DFT results

Formula	Space group	System	Method	Result
hcp Ag	P63/mmc	+1.5% shear strain between [11-20] and [0001]	LDA	density of states within about 0.2 eV of the Fermi energy 0.275 states/eV per atom; mean Fermi velocity ⟨vF⟩ 13.45 10⁵ m/s; strain energy per atom 0.081 meV/atom; shear stress τ 0.319 GPa
CsNaPH	P3m1	at 3 GPa	SG4	atomic volume 22.7 Å³ per atom